Calculated properties

gaseous CH3C≡CH, name: propyne by G0W0@ωB97X-D3(BJ)//ωB97X-D3(BJ) (remark: not checked against measurements) => ionization energy of occupied level 5, counted from the highest, degenerate levels grouped 23.0 eV, ionization energy of occupied level 6, counted from the highest, degenerate levels grouped 25.1 eV